Crystal	Space group	System	Theory	Result
Ir$_2$La$_3$B$_2$N$_3$	I4/mmm, #139	recoil-free γ-ray resonance absorption by iridium-193	r²SCAN	quadrupole splitting (Ir) 8.21 mm/s; field gradient Vzz (Ir) 53.2 ×10²¹ V/m²; field gradient's asymmetry (Ir) 0.00
silver bismuth gold selenide (AgBiAuSe$_3$)	P2$_1$/m, #11	recoil-free γ-ray resonance absorption by gold-197	r2SCAN+rVV10	quadrupole splitting (Au) -3.27 mm/s; field gradient Vzz (Au) -28.3 ×10²¹ V/m²; field gradient's asymmetry (Au) 0.75
AuCN	P6mm	197Au Mössbauer spectrum	r2SCAN+rVV10	quadrupole splitting (Au) -7.06 mm/s; field gradient Vzz (Au) -66.6 ×10²¹ V/m²; field gradient's asymmetry (Au) 0.00
iridium palladium germanide (IrPd$_3$Ge$_4$)	Pm, #6	recoil-free γ-ray resonance absorption by iridium-193	r²SCAN	quadrupole splitting (Ir) -1.54 mm/s; field gradient Vzz (Ir) -9.24 ×10²¹ V/m²; field gradient's asymmetry (Ir) 0.70
Ir-Pt-Zn compound IrPt$_5$Zn$_6$	P2/m, #10	recoil-free γ-ray resonance absorption by iridium-193	r²SCAN	quadrupole splitting (Ir) 2.97 mm/s; field gradient Vzz (Ir) 19.1 ×10²¹ V/m²; field gradient's asymmetry (Ir) 0.23
YIr2In5	Immm	193Ir Mössbauer spectrum	r²SCAN	quadrupole splitting (Ir) 2.75 mm/s; field gradient Vzz (Ir) 17.5 ×10²¹ V/m²; field gradient's asymmetry (Ir) 0.33
Y-Ir-Al compound Y$_{10}$IrAl$_3$	P6$_3$/mmc, #194	recoil-free γ-ray resonance absorption by iridium-193	r²SCAN	quadrupole splitting (Ir) 6.16 mm/s; field gradient Vzz (Ir) 40.0 ×10²¹ V/m²; field gradient's asymmetry (Ir) 0.00
IrSbBr$_6$	C2, #5	recoil-free γ-ray resonance absorption by iridium-193	r2SCAN+rVV10	quadrupole splitting (Ir) 0.30 mm/s; field gradient Vzz (Ir) 1.76 ×10²¹ V/m²; field gradient's asymmetry (Ir) 0.75